According to DFT-HSE06, As substituting for P in Pd5CdP in P4/mmm (1 in 4) has an electronic density of states near the Fermi level (within about 0.4 eV) of 0.258 states/eV per atom.
At the DFT-PBEsol level, the (001) surface of TaPt2 in Cmcm, orthorhombic (film 7.1 angstroms in thickness) shows a surface energy σ of 2.0 J/m^2.
According to DFT-r2SCAN, Ca2AlTaO6 in P21/c has a formation energy per atom of -3.4 eV per atom.
At the DFT-r2SCAN level, Ba2MgSeO6 in Fm-3m shows a calculated minimum vertical band gap of 1.525 eV.
At the DFT-HSE06 level, the Zn_Pt defect (4-fold site) in Pt2Si in P31m, trigonal (1 out of 18) shows an electronic density of states near the Fermi level (within about 0.4 eV) of 0.100 states/eV per atom.
At the DFT-r2SCAN level, a (100) film of Ru5Rh (about 12 Å thick ({10-11} on the underlying hexagonal axes), with Ni for the outermost Ru) shows a work function of 5.0 eV.
At the PET-MAD-S 1.6 (machine-learned potential) level, Pd4BiAs3 in Imm2, orthorhombic shows a formation energy per atom of -0.3 eV per atom.
At the DFT-HSE06 level, the Pb_In defect (next to 1 As and 3 P) in In2GaP2As in Cm, monoclinic (1 out of 12) (remark: doubtful: it includes the strain energy of another functional's geometry) shows a ΔE_sub of 1.8 eV.